When an O vacancy with added 2 H near the interface of amorphous Al2O3 on amorphous InGa3Zn2O8 (5.2 Å into the amorphous Al2O3 from interface 1) is calculated with HSE06 (remark: one site in one model; the passivant doesn't stay bonded at the defect), the integrated spin density in charge state +4 is 0.00 μB.

When F<sub>2</sub> on the bare ruthenium (0001) surface (coverage 0.99 per nm², reacted: split into 2 × F (on Ru), 1 F-F bond opened) is calculated with rev-vdW-DF2 (remark: the same calculation in r2SCAN+rVV10 missed its lab check), the E<sub>ads</sub> for reactive adsorption from the gas phase (negative if exothermic) is -6.20 eV.

We ran PBEsol ΔSCF on r²SCAN geometries on a Hf atom (bonded to 6 O at 2.01 to 2.23 Å; 3.1 Å into the amorphous HfO2 from the electrode's outer plane) in a stack of amorphous HfO<sub>2</sub> MIM capacitor with Ru(0001) electrodes (remark: atoms' shifts narrowly missed their lab check; one small model of the interface; the stack has a lower, rebuilt form; the shift's zero is unsure by a few tenths of an eV; the frozen core made Hf's shifts 21% too large in test molecules) and found that its Hf 4f binding energy shift relative to the average in amorphous HfO<sub>2</sub> at 3 to 5.5 Å from the metal is -0.16 eV, its initial-state term of ΔE<sub>B</sub>(Hf 4f) relative to the mean E<sub>B</sub> at 3–5.5 Å from the metal in the a-HfO<sub>2</sub> is -0.09 eV and its final-state (relaxation) component of the Hf 4f chemical shift referenced to the mean peak position in amorphous HfO<sub>2</sub> at 3 to 5.5 Å from the metal is -0.07 eV.

We ran r²SCAN+rVV10 on polar orthorhombic (Pca21) HfO<sub>2</sub> with Te on 12.5% of the cation sites (stress-free, one quasi-random Hf28Te4O64 cell, uniform polarization reversal with oxygen crossing the cation planes, through Pbcm) (remark: not checked against measurements) and found that its ferroelectric switching barrier is 182.5 meV per formula unit, its reaction energy of polarization switching, E<sub>final</sub> − E<sub>initial</sub>, without dopant rearrangement is -1.1 meV per formula unit and its switched charge density along c divided by two (P<sub>s</sub>) is 76.0 μC cm⁻².

We ran optB88-vdW//rev-vdW-DF2 on the reaction Ir(EtCp)(cod)* → Ir(cyclo[CCH2CH2CHCHCH2CH2CH])(EtCp)* + H* on Ir(111) precovered with 3.7 NH per nm² (1.61 nm² cell, cod: 1,5-cyclooctadiene) (remark: the same calculation in rev-vdW-DF2 missed its lab check on clean surfaces' barriers; the search may have missed a lower arrangement of the layer) and found that its activation energy from the adsorbed reactant is 0.76 eV.

When interstitial O in a non-crystalline In-Ga-Zn mixed oxide (In:Ga:Zn = 1:4:1 by moles of metal) (charge -1, with O bonded to In at 2.17 Å, In at 2.28 Å) is calculated with r2SCAN (remark: a learned potential made the glass), the Bader effective charge of that O is -0.86 e.

We ran LAK with a full core hole on r²SCAN geometries on an O atom (of a hydroxyl; neighbours Ga at 1.86 Å (which has 4 O), Zn at 2.04 Å (4 O), Zn at 2.48 Å (5 O); H at 0.985 Å; 0.99 Å from the defect) at interstitial H (charge +1; as a hydroxyl; nearest metals Zn at 2.3 Å, Ga at 2.5 Å, Zn at 2.6 Å, Ga at 2.7 Å and Zn at 3.4 Å) in InGaZnO<sub>4</sub> (amorphous) (remark: such values missed their lab check; a learned potential made the glass) and found that its O K-edge NEXAFS onset shift referenced to the same atom without the defect is 2.08 eV and its O K-edge XANES centroid shift (same atom, with defect minus without) is 0.88 eV.

We ran r2SCAN on P on C's site in 4H-SiC in P63mc (4H polytype, quasi-cubic (k) C site, charge +1) and found that its P–Si distance to the 4 nearest Si neighbors is 2.14 Å and its harmonic phosphorus–silicon stretch constant for the 4 closest silicon atoms is 14.3 eV/Å².

We ran r²SCAN+rVV10 on AlMe3 adsorbed on bare Cu(111) (coverage 1.14 per nm², intact) and found that its min. d(Al–Cu), adsorbate Al to surface Cu is 2.52 Å, its min. d(C–Cu), adsorbate C to surface Cu is 2.18 Å, its largest change in Al-C bond length on adsorption is 0.171 Å and its largest change in C-H bond length on adsorption is 0.016 Å.

When the open [11-2] step on the (111) surface of CoSi<sub>2</sub> (fluorite structure, unreconstructed, terrace ending in a whole Si-Co-Si layer, one layer high, from the vicinal (375) surface with terraces 9.4 Å wide, second lowest-energy edge termination in PBEsol at midway chemical potentials, whose least coordinated atom is Si with 5 neighbours, stoichiometric) is calculated with PBEsol, the relaxation-induced lowering of the step energy E<sub>step</sub> per repeat unit along the edge is 115 meV, the number of extra broken bonds per step period relative to the terraces (2.76 Å cutoff) is 4, the periodicity L along the step direction is 6.51 Å and the step height h is 3.07 Å.

We ran scalar-relativistic LDA on an isolated pair of neutral C and Ti atoms (lowest electronic state found, relative to the separate atoms) (remark: not checked against measurements) and found that its interaction energy ΔE<sub>int</sub> at 1.4 Å is -5.043 eV.

We ran r²SCAN+rVV10 on an unsupported (-111) nanosheet comprising 3 cationic layers of m-HfO<sub>2</sub> (P21/c) (with 4 H2O taken up on each face per 44 Å² cell) (remark: not checked against measurements; some molecules are loosely bound and turn easily; sensitive to the arrangement of H) and found that its mean M–(μ_3-O) bond distance on the face with the higher vacuum energy level is 2.12 Å, its mean atoms-in-molecules (AIM) charge per O atom bonded to 3 cations at the face whose vacuum level lies higher is -1.32 e, its mean M–(μ_4-O) bond distance on the face with the higher vacuum energy level is 2.18 Å, its mean atoms-in-molecules (AIM) charge per O atom bonded to 4 cations at the face whose vacuum level lies higher is -1.35 e, its mean bond distance of OH attached to 1 cation on the side with the higher vacuum level is 2.15 Å and its mean QTAIM charge of OH bonded to 1 cation at the surface with the higher vacuum energy level is -0.69 e.